Q: What does r2SCAN+rVV10//rev-vdW-DF2 give for CH3CHCH3 on W(110) (remark: the same calculation in rev-vdW-DF2 missed its lab check)?
A: The formation energy (against CH4(g) and H2(g)) is 1.29 eV.

Task: estimate the r2SCAN with HSE06 band edges result for a substitutional nickel dopant in silicon (remark: a further charge may be stable; this method missed its lab check).
Answer: highest stable charge 0.00 e and lowest stable charge -1 e

Task: estimate the a collision-limit estimate on r2SCAN-D4//PBE0-D3(BJ) result for the gas-phase reaction Ni(C2H4)(CO)3 → Ni(C2H4)(CO)2 + CO (remark: not checked against measurements).
Answer: log10 of an upper bound on the high-pressure rate constant in s⁻¹ (200 °C) 6.9, log10 of an upper bound on the high-pressure rate constant in s⁻¹ (300 °C) 8.7 and log10 of an upper bound on the high-pressure rate constant in s⁻¹ (400 °C) 10.0

Q: What does RPBE//r2SCAN+rVV10 give for the reaction O-H* + CoCp2 → O-Co(C5H5)* + CpH (first ligand exchange) on α-cristobalite SiO2(101) with 4.9 single silanols per nm² (1.63 nm² cell) (remark: r2SCAN+rVV10 missed its lab check on barriers; a higher saddle may lie on the way; a spin crossing wasn't calculated; its electronic state is in doubt)?
A: The overall barrier (largest rise from any state to a later one, desorption included) is 1.64 eV.

Task: estimate the DFT (PBEsol) result for platinum cluster (n = 3) on a monolayer MoS2 support (lowest-energy geometry found, no chemical reaction with the support) (remark: the same calculation in r2SCAN+rVV10 missed its lab check).
Answer: binding energy per atom against isolated adatoms (positive if bound) 0.38 eV, energy to detach one atom as an isolated adatom 0.83 eV and energy per atom relative to the bulk metal 2.42 eV

Q: What does PBE0-D3(BJ)/SMD//B3LYP-D4 give for wet-chemical scission of the organosilicate low-k model compound Si(CH3)3–OSiH3 at its Si–O bond by two molecules of HF in aqueous medium (microsolvated by 3 additional H2O, c(preassociated etchant) = 1 mol/L, direct path without an adduct) (remark: this method missed its lab check; the change with temperature is unreliable)?
A: The log10 of the Eyring rate per bond in s⁻¹ (80 °C, 1 mol/L of preassociated etchant) is -2.6.

Task: estimate the DD-r2SCAN result for palladium at the silicon position in 4H-silicon carbide (ground-state configuration in each charge state) (remark: not checked against measurements).
Answer: relaxation volume (charge +1, Fermi level at the valence band top) 5.5 Å³, relaxation volume (charge +1, Fermi level at the conduction band bottom) 6.0 Å³, slope of the formation energy with tensile biaxial strain in the (001) plane (charge +1, Fermi level at the valence band top) -108 meV/% and slope of the formation energy with tensile strain under uniaxial stress along [100] (charge +1, Fermi level at the valence band top) -43 meV/%

Q: What does rev-vdW-DF2//r2SCAN+rVV10 give for tricarbonyl(trimethylenemethane)ruthenium adsorbed on a full inhibitor layer of trimethoxy(propyl)silane (bound by Si(nPr)(OMe)3 → SiC5H13O2* + CH3O*; 1.3 per nm²) on clean (001) surface of C54-TiSi2 (simulation cell cross-section 1.57 nm²) (remark: not checked against measurements; the slab has a lower form)?
A: The molecular adsorption energy (negative if bound) is -0.60 eV.

Task: estimate the HSE06 ΔSCF on r2SCAN geometries result for an O atom (neighbours Ga at 1.87 Å (which has 4 O), Ga at 1.91 Å (5 O), In at 2.14 Å (4 O); 3.65 Å from the defect) at an O vacancy (charge 0; the missing O was bonded to 2 In and 2 Zn; nearest metals In at 2.1 Å, In at 2.1 Å, Zn at 2.5 Å, Zn at 2.6 Å and Ga at 3.7 Å) in low-density non-crystalline InGaZnO4 (mass density 5.24 g/cm³) (remark: not checked against measurements; a learned potential made the glass; includes a lasting rearrangement of the glass).
Answer: core-level O 1s binding-energy shift (relative to its element's mean in the defect-free film) -0.53 eV

Q: What does DFT (PBEsol) give for the tetragonal P42/nmc phase of ZrO2 with 6.25% of its cations replaced by Sr, one adjacent cation plane after another along the c axis of the polar phase, and 3.12% of its O atoms removed for charge neutrality (supercell of Zr30Sr2O62, σ_ij = 0 for all components) (remark: the same calculation in r2SCAN+rVV10 missed its lab check; the tetragonal cell is distorted, and is tetragonal only on average)?
A: The energy relative to the polar Pca21 phase is -17.0 meV per formula unit.

Q: What does harmonic transition-state theory on optB88-vdW//rev-vdW-DF2 give for the step in which adsorbed CH2CH and adsorbed O react to give adsorbed CH2C and adsorbed OH on Ir(111) (remark: the same calculation in rev-vdW-DF2 missed its lab check on barriers)?
A: The log10 of the forward rate constant in s⁻¹ (200 °C, per site at unit coverages) is 0.7, the log10 of the forward rate constant in s⁻¹ (300 °C, per site at unit coverages) is 2.9, the log10 of the forward rate constant in s⁻¹ (400 °C, per site at unit coverages) is 4.5 and the log10 of the backward rate constant in s⁻¹ (300 °C, per site at unit coverages) is 1.5.

Q: What does r2SCAN+rVV10 give for a top Hf atom (originally bonded to 6 F) carrying 1 OCH3 (the surface has 1 F fewer) on HfF4(100) (1.52 nm^2 surface supercell)?
A: The Bader charge of the Hf atom is 2.84 e, the total Bader charge of the ligands is -0.51 e, the outward displacement of the Hf atom is 0.02 Å, the length of the Hf atom's shortest bond to the surface is 2.03 Å and the number of the Hf atom's remaining bonds to the surface is 5.

Q: What does r2SCAN meta-GGA give for Ge:Sn (Fd-3m, [Sn] = 2.0×10²⁰ cm⁻³, 0.463% of Ge sites) (neutral dopants in a periodic supercell, lattice constants fixed at the undoped r2SCAN values, -43m site symmetry) (remark: not checked against measurements)?
A: The mean nearest-neighbor distance of Sn is 2.590 Å, the displacement of Sn from the lattice site is 0.00 Å and the mean nearest-neighbor distance of the replaced atom in the undoped host is 2.458 Å.

Task: estimate the rev-vdW-DF2//r2SCAN+rVV10 result for the reaction N-H* + HfCl4 → N-HfCl3* + HCl at a full inhibitor layer of acetylacetone (enol) (bound by Hacac + NH2* → C5H7O2* + NH3; 3.4 per nm²) on amorphous Si3N4 with surface densities of 4.3 NH2 and 4.3 NH per nm² (simulation cell cross-section 1.16 nm²) (remark: not checked against measurements; an unconfirmed saddle; its edge-sharing tetrahedra may be unusually reactive; one patch of a glass that a learned potential made; the slab has a lower form).
Answer: transition-state energy (relative to the separated reactants) 1.82 eV, activation barrier (from the adsorbed state) 3.11 eV and shift of the transition-state energy by the inhibitor (inhibited less uninhibited surface, each at its best site) 2.89 eV

Q: What does r2SCAN-D4//ωB97X-D3(BJ) give for the gas-phase ion-pair dissociation e⁻ + C2F3Br → C2F3⁺ + Br⁻ + e⁻ (parent molecule: bromotrifluoroethylene) (remark: not checked against measurements; a ground state's spin is unsure)?
A: The thermochemical threshold energy at 0 K is 9.79 eV.

Q: What does r2SCAN meta-GGA give for the (211) twin boundary in C11b MoSi2?
A: The radius of the largest interstitial hole, to the nearest nucleus is 2.23 Å.

Task: estimate the r2SCAN+rVV10 result for polar orthorhombic Hf0.5Zr0.5O2 (space group 29) with cation-site Gd at 6.25% and compensating O vacancies on 1.56% of the O sublattice ((111)-oriented film at -1% epitaxial strain, biaxial, one Hf15Zr15Gd2O63 special quasirandom structure, uniform switching through the Pbcm phase, oxygen ions passing through the cation planes).
Answer: mean travel of the anions relative to the cations 0.684 Å and effective charge of an anion over its travel -2.02 e

Q: What does rev-vdW-DF2 give for RuOCp adsorbed on Ru(10-11)?
A: The shortest bond from adsorbate Ru to surface Ru is 2.61 Å, the shortest bond from adsorbate O to surface Ru is 2.04 Å, the longest Ru-C bond length within the adsorbate is 2.27 Å, the longest C-C bond length within the adsorbate is 1.44 Å and the Ru-O bond length within the adsorbate is 2.06 Å.

Q: What does DFT (PBEsol) give for (Al, Sb) co-doped rutile TiO2 with 4 Al and 4 Sb on Ti sites in 8 formula units (minimum-energy configuration among those sampled, fully optimized, P-421m symmetry, axes as in undistorted rutile, ordered a ≤ b) (remark: not checked against measurements)?
A: The lattice constant a is 4.552 Å, the lattice constant b is 4.552 Å, the lattice constant c is 2.993 Å and the volume per formula unit is 31.01 Å³.

Q: What does transition-state theory on HSE06-D3(BJ)//r2SCAN+rVV10 give for the reaction O-H* + HfCl4 → O-HfCl3* + HCl at a full inhibitor layer of acetylacetone (enol) (bound by Hacac + OH* → C5H7O2* + H2O; 3.1 per nm²) on amorphous Ta2O5 with 4.7 OH per 100 Å² of surface (1.27 nm² periodic slab, gas held at 10 Pa) (remark: not checked against measurements; one patch of a glass that a learned potential made; the slab has a lower form; with estimated vibrations)?
A: The Arrhenius activation energy of the reaction from the adsorbed state (250 °C) is 0.72 eV, the log10 of the rate constant of the reaction from the adsorbed state in s⁻¹ (250 °C) is 6.1, the log10 of the reverse rate constant in s⁻¹ (250 °C) is 4.9, the Arrhenius activation energy of desorption of the gaseous product (250 °C) is 0.38 eV, the log10 of the rate constant of desorption of the gaseous product in s⁻¹ (250 °C) is 11.8 and the log10 of the reaction probability per collision (250 °C) is 0.0.

Q: What does r2SCAN meta-GGA give for an ordered alloy with silicon at a site fraction x = 1/8 on the germanium sublattice of germanium (Fd-3m, No. 227) (cell formula Ge7Si, SG P-43m, charge 0, tensile axis [111], other σ_ij = 0)?
A: The transverse strain (perpendicular to the load and to [1-10], at 15% tensile strain) is -1.2 %, the transverse strain (perpendicular to the load and to [1-10], at 17.5% tensile strain) is -1.3 %, the transverse strain (perpendicular to the load and to [1-10], at 20% tensile strain) is -1.5 % and the transverse strain (perpendicular to the load and to [1-10], at 22.5% tensile strain) is -1.4 %.

Task: estimate the r2SCAN+SOC + Boltzmann transport with a constant mean free path result for Ga5Pd (I4/mcm, No. 140) (r2SCAN-optimized geometry) (remark: the same calculation in r2SCAN missed its lab check; so anisotropic that a polycrystal's value can lie far from the mean).
Answer: apparent carrier density from the size of the mean Hall coefficient at 295 K 2.45 ×10²² cm⁻³ and Hall mobility at 295 K per nm of mean free path 1.35 cm²/(V s)

Q: What does r2SCAN meta-GGA give for CuLaPb (P6_3/mmc, No. 194)?
A: The lattice constant a is 4.638 Å and the lattice constant c is 8.345 Å.

Q: What does r2SCAN meta-GGA give for a Si dangling bond (backed by two Si and one O) with added OH near the interface of HfO2/SiO2 on Si(001) (0.6 Å into the Si from interface 1, the upper (001) face of Si against SiO2) (remark: one site in one model; the site was built around H, so may be tight; a lower structure may be missing; not checked against measurements)?
A: The passivation reaction energy (negative if exothermic) exchanging atoms with O2 molecules and H2 molecules (Fermi level at mid-gap of Si) is -4.50 eV and the passivation reaction energy (negative if exothermic) from H2O, releasing 1/2 H2 (Fermi level at mid-gap of Si) is -2.02 eV.